Simulation summary

Calculations on F on O's site next to Mg on Ti's site in tetragonal SrTiO3 in I4/mcm (charge 0, spin 1/2, on the O site with 4 Sr and 2 Ti at a mean 2.49 Å, about C1 symmetry, nucleus: Ti with 6 O at 1.85 to 2.09 Å, 2.02 Å from the atom with the most spin) with PBEsol on HSE06 geometries (remark: this charge is never the stable one; some of the distortion may be the host's own) yield an A_iso(⁴⁷Ti) of 2.44 MHz, a ⁴⁷Ti anisotropic hyperfine coupling b (A∥ = a + 2b) of -0.12 MHz, an e²qQ/h of ⁴⁷Ti of 17.5 MHz and a N↑ − N↓ in the atom's Voronoi cell of -0.022 electrons.